Simulation summary

r²SCAN+rVV10 run on scandium zirconium nitride ScZr7N8 [P-6m2] finished: formation energy = -1.99 eV per atom
r²SCAN+rVV10 run on cadmium zinc selenide CdZnSe2 [I-42d] finished: bulk modulus = 61 GPa
r2SCAN run on Be2ScSbO6 [R-3] finished: net magnetic moment = 0.00 μB per atom
PBEsol run on Ti5PS4 [P-6m2] finished: density = 4.57 g/cm³, energy above competing phases = 38 meV/atom, states at Fermi level = 0.50 per eV per atom